With BEEF-vdW, we obtain for neutral V_Se (next to 3 Mo) in a sheet of NbMo2Se6 (27-atom supercell, elemental reference states) (remark: doubtful: it includes the strain energy of another functional's geometry) a formation enthalpy of 2.54 eV.
Calculations on Ni_P in Zn2PN3 (space group Cmc21, No. 36) (25% Ni-doped) with PBEsol+U yield a total spin moment per cell of 1.044 μB and a largest on-site spin moment of 0.915 μB.